Simulation summary

Crystal & Symmetry & Theory & net magnetization [μB/atom] \\
\hline
Li3IrO4 & P2/c & DFT (PBE) & 0.00 \\
NiIrO$_4$ & Cmmm, No. 65 & r2SCAN+U & 0.00 \\